Rb2ZrClI4Br (#107) by PET-MAD-S 1.6 (machine-learned potential) (remark: doubtful: the cell and its end members may not have kept one structure) -> energy relative to the composition-weighted average of Rb2ZrClBr5 and Rb2ZrClI5 in their I4mm forms -5.497 meV/atom